Calculations on CaScP in I4/mmm with DFT-r2SCAN yield a real part of the dielectric function at 633 nm of 5.9 and an optical dielectric constant (imaginary part, 633 nm) of 4.6.
Calculations on La₄Ir₇Ge₆ in Im-3m with DFT-r2SCAN yield a real part of the dielectric function at 633 nm of 18 and an optical dielectric constant (imaginary part, 633 nm) of 24.
With DFT-r2SCAN, we obtain for Ti₃Si in Pm-3m a real part of the dielectric function at 633 nm of 1.3 and an optical dielectric constant (imaginary part, 633 nm) of 17.
Calculations on La₆ScMg₅ in Cmmm with DFT-r2SCAN yield a real part of the dielectric function at 633 nm of -7.1 and an optical dielectric constant (imaginary part, 633 nm) of 19.
Calculations on Y6Mg2C in C2/m with DFT-r2SCAN yield a real part of the dielectric function at 633 nm of -0.67 and an optical dielectric constant (imaginary part, 633 nm) of 13.
Calculations on RhSnS₃ in P2₁/m with r2SCAN+rVV10 yield a real part of the dielectric function at 633 nm of 6.6 and an optical dielectric constant (imaginary part, 633 nm) of 13.
With DFT-r2SCAN, we obtain for YNi₄Sn in F-43m a real part of the dielectric function at 633 nm of 5.1 and an optical dielectric constant (imaginary part, 633 nm) of 20.
Calculations on Y₄InCBi in Cmcm with DFT-r2SCAN yield a real part of the dielectric function at 633 nm of 3.2 and an optical dielectric constant (imaginary part, 633 nm) of 15.